DFT results

## sapphire (alumina), rhodium in an interstitial position (Rh_i), in its lowest form at each charge
DD-r²SCAN results
remark: the supercell may bias an open shell's anisotropy; not checked against measurements
algebraically smallest eigenvalue of Pij, the elastic dipole tensor, in the +2 charge state with EF at the valence-band edge (positive if the crystal expands): 16.1 eV
middle of the three eigenvalues of the elastic dipole P, charge state q = +2, Fermi level pinned at the VBM, P > 0 for expansion: 19.9 eV
P_max(q = +2, EF = E_VBM), largest eigenvalue of the elastic dipole tensor (positive = expansion): 46.0 eV

## monoclinic hafnium oxide [P2_1/c], sulfur–magnesium complex (S_O–Mg_Hf), in its lowest form at each charge
DD-r²SCAN results
remark: not checked against measurements
algebraically smallest eigenvalue of Pij, the elastic dipole tensor, in the -2 charge state with EF at the valence-band edge (positive if the crystal expands): 1.0 eV
middle of the three eigenvalues of the elastic dipole P, charge state q = -2, Fermi level pinned at the VBM, P > 0 for expansion: 15.0 eV
P_max(q = -2, EF = E_VBM), largest eigenvalue of the elastic dipole tensor (positive = expansion): 20.6 eV

## diamond cubic silicon, tellurium–gallium complex (Te_Si–Ga_Si), in its lowest form at each charge
DFT-r2SCAN results
P_min (q = 0), lowest principal value of the elastic dipole tensor Pij (P > 0 for expansion): 5.8 eV
middle principal value of the elastic dipole tensor Pij at q = 0 (positive = expands the crystal): 10.0 eV
elastic dipole tensor, max. principal value (q = 0, > 0 for expansion): 10.0 eV

## ZnTe [F-43m], Ti on Zn's site, in its lowest form at each charge
DFT-r2SCAN results
remark: not checked against measurements
algebraically smallest eigenvalue of Pij, the elastic dipole tensor, in the +1 charge state with EF at the valence-band edge (positive if the crystal expands): 3.7 eV
middle of the three eigenvalues of the elastic dipole P, charge state q = +1, Fermi level pinned at the VBM, P > 0 for expansion: 3.7 eV
P_max(q = +1, EF = E_VBM), largest eigenvalue of the elastic dipole tensor (positive = expansion): 4.5 eV

## HZO [Pc], yttrium–carbon complex (Y_Hf–C_O), an ordered alloy, in its lowest form at each charge
DD-r²SCAN results
remark: not checked against measurements
algebraically smallest eigenvalue of Pij, the elastic dipole tensor, in the -1 charge state with EF at the valence-band edge (positive if the crystal expands): 8.1 eV
middle of the three eigenvalues of the elastic dipole P, charge state q = -1, Fermi level pinned at the VBM, P > 0 for expansion: 12.4 eV
P_max(q = -1, EF = E_VBM), largest eigenvalue of the elastic dipole tensor (positive = expansion): 25.2 eV

## diamond (carbon), tin–boron complex (Sn_C–B_C), in its lowest form at each charge
DD-r²SCAN results
algebraically smallest eigenvalue of Pij, the elastic dipole tensor, in the +1 charge state with EF at the valence-band edge (positive if the crystal expands): 34.8 eV
middle of the three eigenvalues of the elastic dipole P, charge state q = +1, Fermi level pinned at the VBM, P > 0 for expansion: 56.1 eV
P_max(q = +1, EF = E_VBM), largest eigenvalue of the elastic dipole tensor (positive = expansion): 56.1 eV

## rhombohedral lanthanum aluminate, hydrogen–strontium complex (H_i–Sr_La), in its lowest form at each charge
DFT-HSE06 results
remark: rough, as the host's stress is far from linear; depends on the cell's size; not checked against measurements
P_min (q = 0), lowest principal value of the elastic dipole tensor Pij (P > 0 for expansion): -9.0 eV
middle principal value of the elastic dipole tensor Pij at q = 0 (positive = expands the crystal): 2.6 eV
elastic dipole tensor, max. principal value (q = 0, > 0 for expansion): 19.0 eV

## zircon-type ZrSiO4, phosphorus–phosphorus complex (P_Si–P_Si), in its lowest form at each charge
DFT-r2SCAN results
remark: not checked against measurements
P_min (q = 0), lowest principal value of the elastic dipole tensor Pij (P > 0 for expansion): 3.0 eV
middle principal value of the elastic dipole tensor Pij at q = 0 (positive = expands the crystal): 3.9 eV
elastic dipole tensor, max. principal value (q = 0, > 0 for expansion): 7.2 eV

## boron nitride [F-43m], carbon–beryllium complex (C_N–Be_B), in its lowest form at each charge
DD-r²SCAN results
remark: not checked against measurements
P_min (q = 0), lowest principal value of the elastic dipole tensor Pij (P > 0 for expansion): 7.0 eV
middle principal value of the elastic dipole tensor Pij at q = 0 (positive = expands the crystal): 15.7 eV
elastic dipole tensor, max. principal value (q = 0, > 0 for expansion): 15.7 eV

## wurtzite AlN [P63mc], Be on Al's site next to Ti on Al's site, in its lowest form at each charge
DD-r²SCAN results
remark: not checked against measurements
algebraically smallest eigenvalue of Pij, the elastic dipole tensor, in the +1 charge state with EF at the valence-band edge (positive if the crystal expands): -2.0 eV
middle of the three eigenvalues of the elastic dipole P, charge state q = +1, Fermi level pinned at the VBM, P > 0 for expansion: -1.7 eV
P_max(q = +1, EF = E_VBM), largest eigenvalue of the elastic dipole tensor (positive = expansion): 7.4 eV

## cuprite (cuprous oxide), vacancy–sodium complex (V_Cu–Na_Cu), in its lowest form at each charge
DFT-r2SCAN results
remark: not checked against measurements
algebraically smallest eigenvalue of Pij, the elastic dipole tensor, in the -1 charge state with EF at the valence-band edge (positive if the crystal expands): -8.9 eV
middle of the three eigenvalues of the elastic dipole P, charge state q = -1, Fermi level pinned at the VBM, P > 0 for expansion: -6.1 eV
P_max(q = -1, EF = E_VBM), largest eigenvalue of the elastic dipole tensor (positive = expansion): -5.4 eV

## cubic indium oxide, vacancy–gallium complex (V_In–Ga_In), in its lowest form at each charge
DD-r²SCAN results
remark: the supercell may bias an open shell's anisotropy; not checked against measurements
P_min (q = 0), lowest principal value of the elastic dipole tensor Pij (P > 0 for expansion): -11.0 eV
middle principal value of the elastic dipole tensor Pij at q = 0 (positive = expands the crystal): -6.5 eV
elastic dipole tensor, max. principal value (q = 0, > 0 for expansion): -3.0 eV

## 4H-silicon carbide [P6_3mc], phosphorus–magnesium complex (P_Si–Mg_Si), in its lowest form at each charge
DFT-r2SCAN results
remark: not checked against measurements
algebraically smallest eigenvalue of Pij, the elastic dipole tensor, in the +1 charge state with EF at the valence-band edge (positive if the crystal expands): 1.8 eV
middle of the three eigenvalues of the elastic dipole P, charge state q = +1, Fermi level pinned at the VBM, P > 0 for expansion: 6.2 eV
P_max(q = +1, EF = E_VBM), largest eigenvalue of the elastic dipole tensor (positive = expansion): 12.4 eV

## wurtzite ZnO [P63mc], Ag on Zn's site next to Al on Zn's site, in its lowest form at each charge
DD-r²SCAN results
remark: not checked against measurements
P_min (q = 0), lowest principal value of the elastic dipole tensor Pij (P > 0 for expansion): 3.2 eV
middle principal value of the elastic dipole tensor Pij at q = 0 (positive = expands the crystal): 3.4 eV
elastic dipole tensor, max. principal value (q = 0, > 0 for expansion): 4.8 eV

## rock-salt ZrN [Fm-3m], P on Zr's site
DFT-r2SCAN results
remark: not checked against measurements
lowest eigenvalue of the elastic dipole tensor (positive for lattice expansion): -2.0 eV
P2, elastic dipole tensor eigenvalue with P1 ≤ P2 ≤ P3 (positive for expansion): -2.0 eV
elastic dipole tensor, max. principal value (> 0 for expansion): 2.5 eV

## hexagonal La2O3 [P-3m1], Hf on La's site next to Sr on La's site, in its lowest form at each charge
DFT-HSE06 results
remark: unreliable, as a carrier is only weakly bound; depends on the cell's size; not checked against measurements
algebraically smallest eigenvalue of Pij, the elastic dipole tensor, in the -2 charge state with EF at the valence-band edge (positive if the crystal expands): 5.0 eV
middle of the three eigenvalues of the elastic dipole P, charge state q = -2, Fermi level pinned at the VBM, P > 0 for expansion: 5.7 eV
P_max(q = -2, EF = E_VBM), largest eigenvalue of the elastic dipole tensor (positive = expansion): 6.9 eV